Simulation summary

ωB97X-D3(BJ) gives the formation of CoH₂(SiHCl₂)(PF₃)₃ from CoH(PF₃)₃ and SiH₂Cl₂ by gas-phase oxidative addition a Hirshfeld (stockholder) charge of cobalt in the product of -0.26 e.
ωB97X-D3(BJ) gives the formation of CoHBr(CO)₃ from Co(CO)₃ and HBr by gas-phase oxidative addition (remark: the path may end in a higher isomer of the product) a Hirshfeld (stockholder) charge of cobalt in the product of 0.01 e.